Relaxed structures from a DFT study of Bi on Si's site next to C on Si's site in Si (Fd-3m)

They can include metastable forms and reference structures, such as a clean host or a free molecule. Learned potentials proposed many of the starting structures, and made any amorphous part.

A periodic cell (BiCSi254, charge +1), relaxed in r2SCAN:
256
Lattice="-10.8885 10.8885 10.8885 10.8885 -10.8885 10.8885 10.8885 10.8885 -10.8885" pbc="T T T"
Si 9.554 9.528 -9.494
Si 8.164 10.89 -8.165
Si 10.936 8.172 -8.114
Si 9.536 6.812 -6.795
Si 6.804 9.529 -6.801
Si 9.521 12.251 -6.806
Si 5.443 5.443 -5.444
Si 10.915 5.472 -5.438
Si 8.165 8.168 -5.44
Si 10.881 10.889 -5.445
Si 8.164 13.61 -5.445
Si 5.443 16.331 -5.443
Si 9.543 4.1 -4.08
Si 14.966 4.085 -4.078
Si 6.802 6.805 -4.082
Si 12.278 6.835 -4.056
Si 9.528 9.523 -4.078
Si 6.804 12.246 -4.085
Si 4.083 14.971 -4.081
Si 5.441 2.721 -2.723
Si 16.328 2.722 -2.723
Si 2.719 5.444 -2.721
Si 8.162 5.442 -2.722
Si 13.597 5.432 -2.709
Si 5.442 8.168 -2.723
Si 10.875 8.154 -2.709
Si 2.724 10.891 -2.714
Si 8.165 10.885 -2.723
Si 5.442 13.604 -2.725
Si 2.721 16.332 -2.72
Si 14.971 1.359 -1.36
Si 6.8 4.081 -1.362
Si 12.24 4.072 -1.352
Si 4.079 6.807 -1.362
Si 9.515 6.797 -1.352
Si 1.36 9.529 -1.358
Si 6.802 9.527 -1.36
Si 1.364 14.977 -1.35
Si 6.81 14.956 -1.369
Si 4.084 17.691 -1.361
Si 4.081 12.259 -1.348
Si 16.332 0 0.002
Si 2.712 2.722 -0.005
Si 8.165 2.722 -0.001
Si 13.609 2.719 0.003
Si 19.045 2.73 -0.006
Si 5.444 5.448 -0.003
Si 10.882 5.439 0.006
Si 2.719 8.166 0.002
Si 8.162 8.166 0.003
Si 13.597 8.154 0.012
Si 0.013 10.887 0.02
Si 5.443 10.889 0.002
Si 2.724 13.627 0.023
Si 8.173 13.601 -0.006
Si 0.004 16.338 0.013
Si 5.442 16.313 -0.014
Si 2.72 19.053 0.001
Si 1.327 1.366 1.337
Si 6.798 1.355 1.35
Si 14.968 4.1 1.345
Si 9.543 9.525 1.345
Si 14.972 -1.363 1.362
Si 12.25 1.357 1.364
Si 17.691 1.364 1.359
Si 4.069 4.092 1.353
Si 9.522 4.079 1.366
Si 1.349 6.809 1.356
Si 6.8 6.807 1.364
Si 12.24 6.797 1.373
Si 4.08 9.528 1.363
Si 6.807 12.248 1.359
Si 1.368 12.255 1.377
Si -1.357 14.977 1.372
Si 4.083 14.999 1.394
Si 1.367 17.701 1.378
Si 16.331 -2.719 2.729
Si 2.669 -0.016 2.687
Si 8.181 0.016 2.707
Si 13.611 -0.002 2.723
Si -0.015 2.726 2.719
Si 5.459 2.738 2.707
Si 10.889 2.722 2.723
Si 16.33 2.733 2.712
Si 8.165 5.446 2.723
Si 13.609 5.442 2.726
Si 2.712 5.45 2.723
Si -0.024 8.169 2.706
Si 5.441 8.168 2.724
Si 10.885 8.167 2.726
Si -2.724 10.89 2.724
Si 2.724 10.888 2.729
Si 8.176 10.887 2.712
Si 0.005 13.618 2.732
Si 5.444 13.609 2.723
Si -2.716 16.339 2.732
Si 2.727 16.381 2.774
Si 6.92 -1.52 3.968
Si 3.923 1.476 3.968
Si 12.253 -1.367 4.083
Si 9.538 1.355 4.09
Si 14.971 1.367 4.077
Si 1.327 4.108 4.079
Si 6.798 4.095 4.09
Si 12.25 4.08 4.088
Si -1.377 6.813 4.079
Si 4.076 6.81 4.083
Si 9.524 6.806 4.087
Si 1.347 9.527 4.074
Si 6.81 9.528 4.078
Si 4.084 12.249 4.087
Si -1.36 12.253 4.085
Si -4.081 14.974 4.085
Si 1.366 14.982 4.094
Si 6.805 14.966 4.082
Si 4.084 -4.019 4.173
Si 1.425 -1.36 4.173
Si 13.612 -2.73 5.442
Si 10.898 -0.004 5.449
Si 16.33 0.003 5.441
Si 8.181 2.738 5.429
Si 13.611 2.721 5.446
Si 10.891 5.448 5.444
Si -0.02 5.458 5.446
Si 5.439 5.455 5.449
Si -2.73 8.169 5.445
Si 2.713 8.169 5.442
Si 8.164 8.168 5.446
Si -5.442 10.892 5.446
Si -0.003 10.888 5.445
Si 5.447 10.887 5.441
Si 10.886 10.889 5.445
Si -2.712 13.622 5.446
Si 2.722 13.611 5.448
Si 8.164 13.609 5.443
Si 5.444 16.326 5.444
Si 8.201 -2.774 5.461
Si 2.669 2.758 5.461
Bi 5.315 -0.129 5.573
Si 2.86 -2.583 5.672
Si 9.493 -6.778 6.805
Si 14.969 -6.806 6.805
Si 12.248 -4.085 6.805
Si 6.714 -4.019 6.804
Si 9.531 -1.36 6.804
Si 14.97 -1.359 6.804
Si 1.424 1.271 6.804
Si 12.253 1.362 6.812
Si -1.335 4.05 6.805
Si 4.083 4.088 6.804
Si 9.535 4.092 6.819
Si -4.074 6.792 6.806
Si 1.358 6.805 6.804
Si 6.805 6.81 6.812
Si 12.251 6.807 6.809
Si -6.804 9.529 6.806
Si -1.363 9.526 6.805
Si 4.084 9.527 6.804
Si 9.525 9.528 6.807
Si 1.36 12.248 6.806
Si 6.801 12.249 6.804
Si -4.078 12.256 6.805
C 3.933 -1.51 6.955
Si 6.919 1.477 6.965
Si 5.215 -2.583 8.028
Si 2.86 -0.228 8.028
Si 10.864 -8.149 8.164
Si 8.113 -5.396 8.161
Si 10.887 -2.723 8.169
Si 8.201 -0.016 8.219
Si 0.047 2.67 8.161
Si 10.893 2.722 8.176
Si 5.427 2.758 8.219
Si -2.706 5.421 8.164
Si 2.72 5.444 8.168
Si 8.165 5.45 8.176
Si -5.442 8.158 8.164
Si -0.002 8.165 8.167
Si 5.446 8.169 8.175
Si 10.887 8.166 8.168
Si -2.724 10.887 8.165
Si 2.722 10.888 8.166
Si 8.159 10.888 8.164
Si -0.003 13.608 8.167
Si 6.794 -6.795 9.522
Si 12.238 -6.8 9.524
Si 4.055 -4.053 9.498
Si 9.509 -4.076 9.521
Si 1.39 -1.388 9.498
Si 6.714 -1.36 9.463
Si 4.083 1.271 9.463
Si -1.352 1.351 9.521
Si 1.367 4.066 9.521
Si -1.357 6.795 9.524
Si 4.083 6.805 9.53
Si 9.532 6.809 9.538
Si -4.083 9.521 9.523
Si 1.362 9.524 9.526
Si 6.814 9.527 9.541
Si -1.365 12.246 9.527
Si -6.812 12.251 9.523
Si 9.511 12.255 9.52
Si 9.551 1.366 9.561
Si 6.809 4.108 9.561
Si 8.113 -2.716 10.841
Si 2.727 2.67 10.841
Si 5.437 -5.416 10.861
Si 10.875 -5.439 10.884
Si 0.027 -0.006 10.861
Si 5.444 0.001 10.896
Si 8.169 2.726 10.903
Si 0.004 5.432 10.884
Si 5.442 5.458 10.909
Si -2.724 8.158 10.883
Si 2.721 8.165 10.89
Si 8.182 8.169 10.912
Si -5.45 10.884 10.878
Si 0.003 10.889 10.885
Si 10.868 10.887 10.875
Si 9.516 -6.8 12.245
Si 6.794 -4.077 12.24
Si 4.077 -1.366 12.248
Si 9.493 -1.36 12.222
Si 1.366 1.351 12.24
Si -1.357 4.073 12.245
Si 4.083 4.051 12.223
Si -4.079 6.772 12.225
Si 1.363 6.795 12.245
Si -6.805 9.529 12.245
Si -1.354 9.514 12.241
Si 6.805 1.362 12.256
Si 6.809 6.813 12.265
Si 8.156 -5.438 13.604
Si 5.44 -2.721 13.611
Si 2.722 -0.003 13.611
Si 0.005 2.713 13.604
Si 5.444 2.721 13.613
Si -2.719 5.43 13.607
Si 2.723 5.422 13.594
Si -5.461 8.114 13.575
Si 0.004 8.158 13.612
Si 6.803 -6.803 14.969
Si 4.082 -4.084 14.974
Si 1.36 -1.361 14.974
Si 6.801 -1.359 14.973
Si -1.36 1.36 14.969
Si 4.084 1.358 14.973
Si 1.368 4.068 14.967
Si -1.338 6.772 14.967
Si 4.081 6.792 14.962
Si 2.723 -2.721 16.334
Si 2.724 2.716 16.334
Si 0.013 5.425 16.335
Si 1.347 1.371 17.695
Si 2.713 0.003 19.052
Si 1.358 -1.36 20.416

A periodic cell (BiCSi254, net moment 1 μB), relaxed in r2SCAN:
256
Lattice="-10.8885 10.8885 10.8885 10.8885 -10.8885 10.8885 10.8885 10.8885 -10.8885" pbc="T T T"
Si 8.161 10.892 -8.163
Si 6.804 9.527 -6.799
Si 12.121 9.4 -6.706
Si 5.442 5.443 -5.44
Si 10.887 5.444 -5.436
Si 8.164 8.165 -5.436
Si 13.612 8.152 -5.414
Si 5.443 10.884 -5.436
Si 10.874 10.891 -5.414
Si 4.081 4.084 -4.079
Si 9.522 4.082 -4.073
Si 14.969 4.087 -4.082
Si 6.803 6.801 -4.073
Si 12.25 6.793 -4.061
Si 4.084 9.516 -4.069
Si 9.514 9.529 -4.061
Si 6.808 12.248 -4.082
Si 5.44 2.719 -2.715
Si 10.867 2.72 -2.697
Si 16.331 2.726 -2.723
Si 8.159 5.438 -2.707
Si 13.609 5.436 -2.708
Si 5.441 8.146 -2.697
Si 10.886 8.165 -2.713
Si 2.723 10.887 -2.719
Si 8.157 10.887 -2.708
Si 5.447 13.61 -2.723
Si 4.079 1.358 -1.353
Si 14.97 1.364 -1.36
Si 9.523 6.802 -1.354
Si 4.085 12.249 -1.36
Si 1.366 14.968 -1.36
Si 4.086 17.671 -1.383
Si 9.493 1.362 -1.324
Si 6.795 4.074 -1.34
Si 12.245 4.078 -1.349
Si 4.083 6.772 -1.323
Si 6.799 9.523 -1.349
Si 10.885 -0.001 0.002
Si 16.331 0.005 0.003
Si 13.61 2.721 0.006
Si 2.724 2.752 -0.013
Si 10.879 5.438 0.007
Si 2.72 8.164 0.002
Si 8.159 8.158 0.008
Si 5.442 10.888 0.006
Si 2.726 13.61 0.003
Si 2.702 19.016 -0.038
Si 8.106 2.711 0.062
Si 5.432 5.385 0.062
Si 1.232 1.46 1.234
Si 14.973 4.097 1.35
Si 9.527 -1.359 1.363
Si 12.248 1.36 1.364
Si 17.692 1.367 1.361
Si 9.515 4.077 1.37
Si 1.362 6.806 1.363
Si 6.799 6.794 1.371
Si 12.247 6.804 1.361
Si 4.081 9.527 1.364
Si 9.525 9.526 1.361
Si 1.359 12.25 1.36
Si 6.818 12.252 1.35
Si -1.361 14.968 1.368
Si 4.088 14.971 1.361
Si 1.358 17.678 1.36
Si 6.721 1.363 1.468
Si 4.084 4 1.468
Si 10.885 -2.72 2.722
Si 16.331 -2.72 2.727
Si 8.166 0.002 2.725
Si 13.61 -0.002 2.72
Si 10.886 2.721 2.725
Si 16.331 2.73 2.719
Si -0.015 2.752 2.725
Si 2.723 5.444 2.724
Si 8.158 5.437 2.731
Si 13.611 5.446 2.721
Si 0.001 8.164 2.722
Si 5.442 8.165 2.725
Si 10.885 8.164 2.722
Si -2.721 10.887 2.724
Si 2.719 10.889 2.721
Si 8.167 10.89 2.721
Si 0.001 13.61 2.727
Si 5.451 13.61 2.719
Si 2.724 16.329 2.726
Si -0.04 19.016 2.704
Bi 2.869 0.147 2.87
Si 5.338 2.617 3.003
Si 4.079 -4.075 4.08
Si 14.97 -4.083 4.087
Si 9.493 -4.046 4.085
Si 12.248 -1.359 4.083
Si 6.721 -1.255 4.086
Si -1.354 1.358 4.081
Si 9.523 1.367 4.09
Si 14.973 1.357 4.08
Si 1.466 4 4.086
Si -4.08 4.084 4.082
Si 6.807 4.086 4.116
Si 12.251 4.082 4.081
Si -1.325 6.772 4.085
Si 4.089 6.802 4.09
Si 9.524 6.802 4.085
Si -4.07 9.516 4.086
Si 1.363 9.527 4.083
Si 6.803 9.53 4.081
Si 12.247 9.526 4.084
Si -1.361 12.249 4.087
Si 4.078 12.252 4.08
Si 1.36 14.971 4.09
Si -1.385 17.671 4.088
C 4.379 1.658 4.381
Si 5.338 0.281 5.339
Si 3.002 2.617 5.339
Si 5.44 -5.437 5.442
Si 10.867 -5.419 5.443
Si 8.106 -2.661 5.434
Si 13.61 -2.717 5.444
Si 10.886 0.002 5.443
Si -2.716 2.719 5.442
Si 13.611 2.715 5.438
Si -5.441 5.443 5.444
Si 0.06 5.385 5.434
Si 10.895 5.449 5.443
Si -2.698 8.146 5.442
Si 2.724 8.165 5.443
Si 8.17 8.174 5.443
Si -5.437 10.884 5.444
Si 0.004 10.888 5.444
Si 5.436 10.89 5.438
Si -2.724 13.61 5.449
Si 8.186 2.742 5.465
Si 5.463 5.465 5.465
Si 2.717 13.61 5.453
Si 4.084 -1.255 6.723
Si 1.466 1.363 6.723
Si 9.522 -6.795 6.804
Si 6.795 -4.063 6.797
Si 12.245 -4.072 6.801
Si 9.515 -1.352 6.8
Si 6.807 1.393 6.809
Si 12.251 1.358 6.805
Si -1.342 4.074 6.796
Si 4.114 4.086 6.809
Si 9.546 4.095 6.818
Si 14.974 4.072 6.795
Si -4.074 6.801 6.804
Si 1.369 6.794 6.8
Si 6.816 6.825 6.818
Si 12.255 6.806 6.802
Si -6.8 9.527 6.805
Si -1.35 9.523 6.801
Si 4.079 9.53 6.805
Si 9.527 9.534 6.802
Si -4.083 12.248 6.81
Si 1.348 12.252 6.82
Si 6.793 12.253 6.795
Si 5.432 -2.661 8.108
Si 0.06 2.711 8.108
Si 10.887 -8.159 8.166
Si 8.159 -5.43 8.16
Si 13.608 -5.431 8.159
Si 10.879 -2.715 8.161
Si 2.723 0.002 8.167
Si 8.158 0.008 8.16
Si 5.463 2.742 8.188
Si 10.895 2.72 8.172
Si -2.709 5.438 8.16
Si 2.729 5.437 8.159
Si 13.612 5.428 8.151
Si 8.172 5.451 8.173
Si -5.438 8.166 8.166
Si 0.006 8.158 8.16
Si 5.441 8.174 8.172
Si 10.885 8.164 8.159
Si -8.164 10.892 8.163
Si -2.709 10.887 8.159
Si 2.72 10.89 8.169
Si 8.149 10.89 8.151
Si 6.803 -6.795 9.524
Si 12.25 -6.784 9.516
Si 9.523 -4.077 9.525
Si 4.083 -4.046 9.494
Si 1.362 -1.359 9.528
Si 6.799 -1.352 9.516
Si 12.247 -1.362 9.526
Si -1.325 1.362 9.495
Si 4.089 1.367 9.525
Si 9.524 1.362 9.525
Si -4.074 4.082 9.523
Si 1.369 4.077 9.516
Si 6.816 4.095 9.548
Si -1.355 6.802 9.525
Si 4.084 6.802 9.525
Si 9.53 6.809 9.532
Si -4.062 9.529 9.515
Si 1.359 9.526 9.526
Si 6.8 9.534 9.529
Si 12.247 9.526 9.512
Si 9.504 12.254 9.505
Si 8.164 -8.159 10.888
Si 5.441 -5.419 10.868
Si 10.886 -5.436 10.887
Si 2.72 -2.72 10.887
Si 8.159 -2.715 10.881
Si 0.001 -0.001 10.887
Si 5.442 0.002 10.887
Si 10.886 0 10.887
Si -2.698 2.72 10.868
Si 2.724 2.721 10.887
Si 8.17 2.72 10.897
Si -5.438 5.443 10.888
Si 0.006 5.438 10.881
Si 5.441 5.449 10.897
Si 10.885 5.436 10.887
Si -2.715 8.165 10.887
Si 2.721 8.164 10.887
Si 8.157 8.164 10.887
Si -5.415 10.891 10.875
Si 10.849 10.87 10.85
Si -6.708 9.399 12.122
Si 6.799 -4.071 12.246
Si 4.081 -1.358 12.25
Si 9.525 -1.362 12.248
Si 1.363 1.36 12.25
Si -1.35 4.078 12.246
Si 1.359 6.804 12.248
Si 4.082 9.526 12.249
Si 9.51 9.526 12.248
Si 9.514 -6.784 12.252
Si 6.803 1.358 12.253
Si 4.08 4.082 12.253
Si -4.062 6.793 12.252
Si 6.801 6.806 12.256
Si 8.157 -5.431 13.61
Si 5.442 -2.717 13.611
Si 2.719 -0.002 13.611
Si 0.004 2.721 13.611
Si 5.436 2.715 13.612
Si -2.71 5.436 13.61
Si 2.72 5.446 13.613
Si 8.149 5.428 13.613
Si -5.415 8.153 13.613
Si 4.085 -4.083 14.971
Si -1.361 1.364 14.971
Si 4.078 1.357 14.975
Si -4.083 4.087 14.971
Si 1.348 4.097 14.975
Si 6.794 4.072 14.976
Si 2.726 -2.72 16.332
Si 0.001 0.005 16.333
Si -2.724 2.726 16.332
Si 2.717 2.73 16.333
Si 1.36 1.367 17.694

A periodic cell (BiCSi254, charge -1), relaxed in r2SCAN:
256
Lattice="-10.8885 10.8885 10.8885 10.8885 -10.8885 10.8885 10.8885 10.8885 -10.8885" pbc="T T T"
Si 8.166 10.891 -8.163
Si 6.807 9.527 -6.799
Si 12.114 9.393 -6.744
Si 5.441 5.441 -5.438
Si 10.886 5.446 -5.436
Si 8.167 8.164 -5.436
Si 13.603 8.167 -5.428
Si 5.445 10.884 -5.436
Si 10.889 10.881 -5.428
Si 4.081 4.083 -4.075
Si 9.522 4.083 -4.073
Si 14.969 4.091 -4.083
Si 6.804 6.801 -4.073
Si 12.254 6.802 -4.069
Si 4.086 9.515 -4.068
Si 9.523 9.533 -4.069
Si 6.812 12.248 -4.083
Si 5.437 2.716 -2.709
Si 10.864 2.72 -2.695
Si 16.33 2.728 -2.724
Si 8.157 5.436 -2.705
Si 13.608 5.442 -2.712
Si 5.441 8.143 -2.695
Si 10.888 8.166 -2.716
Si 2.723 10.886 -2.719
Si 8.163 10.887 -2.712
Si 5.449 13.609 -2.724
Si 14.97 1.365 -1.36
Si 1.365 4.097 -1.364
Si 12.246 4.081 -1.352
Si 9.525 6.804 -1.356
Si 1.359 9.524 -1.361
Si 6.803 9.525 -1.352
Si 4.086 12.249 -1.36
Si 1.367 14.966 -1.361
Si 4.082 17.663 -1.392
Si 4.077 1.356 -1.342
Si 9.489 1.365 -1.319
Si 6.794 4.073 -1.336
Si 4.086 6.768 -1.319
Si 2.701 19.003 -0.052
Si 10.882 0 0.004
Si 16.332 0.006 0.004
Si 2.714 2.738 0.002
Si 13.609 2.723 0.005
Si -0.001 5.45 0.001
Si 10.879 5.437 0.006
Si 2.721 8.161 0.004
Si 8.158 8.158 0.006
Si 0.005 10.887 0.006
Si 5.444 10.888 0.005
Si 2.727 13.611 0.004
Si 8.097 2.707 0.071
Si 5.428 5.376 0.071
Si 1.225 1.422 1.227
Si 14.974 4.098 1.349
Si 6.819 12.253 1.349
Si 9.521 -1.355 1.367
Si 14.971 -1.358 1.365
Si 12.247 1.361 1.364
Si 17.696 1.367 1.361
Si -1.365 4.097 1.367
Si 9.513 4.079 1.37
Si 1.366 6.8 1.367
Si 6.8 6.792 1.37
Si 12.248 6.805 1.358
Si -1.362 9.524 1.361
Si 4.082 9.526 1.364
Si 9.526 9.527 1.358
Si 1.363 12.249 1.365
Si -1.363 14.966 1.369
Si 4.088 14.974 1.361
Si 1.353 17.676 1.355
Si 6.702 1.37 1.48
Si 4.091 3.981 1.48
Si 10.882 -2.719 2.722
Si 16.332 -2.719 2.729
Si 8.155 0.004 2.727
Si 13.609 0 2.723
Si 0 2.738 2.716
Si 10.883 2.72 2.725
Si 16.333 2.73 2.718
Si 2.725 5.434 2.727
Si 13.612 5.447 2.72
Si 8.174 5.452 2.733
Si 0.002 8.161 2.722
Si 5.442 8.162 2.725
Si 10.893 8.172 2.722
Si -2.72 10.886 2.725
Si 2.721 10.888 2.723
Si 8.168 10.89 2.72
Si 0.002 13.611 2.729
Si 5.451 13.612 2.718
Si 2.724 16.334 2.725
Si -0.053 19.003 2.702
Bi 2.878 0.156 2.879
Si 5.354 2.633 3.052
Si 4.078 -4.065 4.079
Si 14.97 -4.083 4.088
Si 9.489 -4.042 4.088
Si 12.247 -1.359 4.084
Si 6.702 -1.243 4.092
Si -1.344 1.356 4.079
Si 9.519 1.369 4.091
Si 14.974 1.357 4.079
Si 1.478 3.981 4.092
Si -4.077 4.083 4.082
Si 6.826 4.105 4.115
Si 12.251 4.082 4.079
Si -1.321 6.768 4.088
Si 4.09 6.798 4.091
Si 9.535 6.814 4.084
Si -4.07 9.515 4.087
Si 1.362 9.526 4.084
Si 6.803 9.529 4.079
Si -1.362 12.249 4.088
Si 4.078 12.253 4.079
Si 1.36 14.974 4.09
Si -1.393 17.663 4.083
C 4.506 1.785 4.507
Si 5.437 -5.431 5.439
Si 10.864 -5.418 5.443
Si 8.097 -2.652 5.429
Si 13.609 -2.718 5.445
Si 10.883 0.002 5.443
Si 5.354 0.33 5.356
Si 3.051 2.633 5.356
Si -2.71 2.716 5.439
Si 13.61 2.712 5.435
Si -5.439 5.441 5.443
Si 0.069 5.376 5.429
Si 10.897 5.45 5.442
Si -2.697 8.143 5.443
Si 2.724 8.162 5.443
Si 8.171 8.176 5.442
Si -5.437 10.884 5.446
Si 0.003 10.888 5.445
Si 5.434 10.889 5.435
Si 8.187 2.746 5.469
Si 5.467 5.466 5.469
Si -2.726 13.609 5.451
Si 2.716 13.612 5.453
Si 4.091 -1.243 6.704
Si 1.478 1.37 6.704
Si 9.522 -6.796 6.806
Si 6.794 -4.059 6.795
Si 12.246 -4.074 6.804
Si 9.513 -1.353 6.801
Si 6.826 1.393 6.828
Si 12.25 1.356 6.804
Si -1.338 4.073 6.795
Si 4.114 4.105 6.828
Si 9.549 4.095 6.818
Si 14.974 4.067 6.79
Si -4.075 6.801 6.806
Si 1.369 6.792 6.801
Si 6.816 6.828 6.818
Si 12.256 6.805 6.8
Si -6.8 9.527 6.809
Si -1.353 9.525 6.804
Si 4.078 9.529 6.804
Si 9.526 9.535 6.8
Si -4.085 12.248 6.813
Si 1.347 12.253 6.82
Si 6.788 12.253 6.79
Si 5.428 -2.652 8.099
Si 0.069 2.707 8.099
Si 13.613 5.421 8.144
Si 8.142 10.892 8.144
Si 10.886 -8.159 8.169
Si 8.157 -5.428 8.159
Si 13.608 -5.435 8.165
Si 10.879 -2.716 8.16
Si 2.725 0.004 8.157
Si 8.174 0.011 8.175
Si 5.467 2.746 8.188
Si 10.897 2.719 8.172
Si -2.707 5.436 8.159
Si 2.732 5.453 8.175
Si 8.171 5.45 8.173
Si -5.438 8.164 8.169
Si 0.005 8.158 8.16
Si 5.441 8.176 8.173
Si 10.884 8.163 8.155
Si -8.165 10.891 8.168
Si -2.714 10.886 8.165
Si 2.719 10.89 8.169
Si 6.804 -6.796 9.523
Si 9.525 -4.079 9.526
Si 4.086 -4.042 9.49
Si 1.366 -1.355 9.523
Si 6.8 -1.353 9.515
Si -1.321 1.365 9.49
Si 4.09 1.369 9.521
Si 9.535 1.362 9.537
Si -4.075 4.083 9.523
Si 1.369 4.079 9.515
Si -1.358 6.804 9.526
Si 4.083 6.814 9.537
Si 9.529 6.808 9.531
Si -4.071 9.533 9.525
Si 1.357 9.527 9.528
Si 6.799 9.535 9.527
Si 12.242 9.52 9.51
Si 9.496 12.249 9.497
Si 6.816 4.095 9.551
Si 10.836 10.868 10.837
Si 8.167 -8.159 10.887
Si 5.441 -5.418 10.866
Si 2.721 -2.719 10.883
Si 8.158 -2.716 10.88
Si 0.002 0 10.883
Si 5.442 0.002 10.884
Si -2.697 2.72 10.866
Si 2.724 2.72 10.884
Si 8.171 2.719 10.899
Si -5.438 5.446 10.887
Si 0.005 5.437 10.88
Si 5.441 5.45 10.899
Si 10.884 5.433 10.886
Si -2.718 8.166 10.889
Si 2.72 8.172 10.895
Si 8.154 8.163 10.886
Si -5.429 10.881 10.89
Si -6.745 9.393 12.115
Si 6.803 -4.074 12.247
Si 4.082 -1.359 12.248
Si 1.362 1.361 12.248
Si -1.353 4.081 12.247
Si 1.357 6.805 12.249
Si 9.508 9.52 12.243
Si 6.803 1.356 12.252
Si 4.078 4.082 12.252
Si -4.071 6.802 12.255
Si 6.799 6.805 12.257
Si 8.163 -5.435 13.609
Si 5.444 -2.718 13.61
Si 2.721 0 13.61
Si 0.003 2.723 13.61
Si 5.434 2.712 13.612
Si -2.714 5.442 13.609
Si 2.719 5.447 13.613
Si 8.142 5.421 13.615
Si -5.429 8.167 13.604
Si 4.086 -4.083 14.972
Si 1.363 -1.358 14.972
Si -1.362 1.365 14.971
Si 4.078 1.357 14.976
Si -4.085 4.091 14.971
Si 1.347 4.098 14.976
Si 6.788 4.067 14.976
Si 2.727 -2.719 16.333
Si 0.002 0.006 16.333
Si -2.726 2.728 16.331
Si 2.716 2.73 16.335
Si 1.36 1.367 17.697
